a collision-limit estimate on PBE0-D3(BJ) run on the gas-phase reaction ZrCpMe3 → ZrCpMe2 + Me (remark: not checked against measurements) finished: log10 of an upper bound on the high-pressure rate constant in s⁻¹ at 200 °C = -14.3, log10 of an upper bound on the high-pressure rate constant in s⁻¹ at 300 °C = -8.7, log10 of an upper bound on the high-pressure rate constant in s⁻¹ at 400 °C = -4.8
a collision-limit estimate on r2SCAN-D4//PBE0-D3(BJ) run on gas-phase reaction TaI2 → TaI + I (remark: not checked against measurements; a ground state's spin is unsure; spin-orbit coupling is treated only roughly) finished: log10 of an upper bound on the high-pressure rate constant in s⁻¹ at 200 °C = -27.1, log10 of an upper bound on the high-pressure rate constant in s⁻¹ at 300 °C = -19.5, log10 of an upper bound on the high-pressure rate constant in s⁻¹ at 400 °C = -14.2